Simulation summary

According to ωB97X-D3(BJ), gas-phase ligand exchange between SnH3Cl and BH3 to form SnH4 and BH2Cl has a r(Sn–Cl) of the reacting bond in the first reactant of 2.32 angstrom, a MBO of the reacting Sn–Cl bond in reactant 1 of 0.94, a Sn Hirshfeld charge (first reactant) of 0.45 e, a B–H interatomic distance for the bond undergoing reaction in the second reactant of 1.20 angstrom, a Mayer's bond order for the reacting boron-hydrogen bond in the second-listed reactant of 0.98 and a Hirshfeld (stockholder) charge of boron in the second reactant of 0.18 e.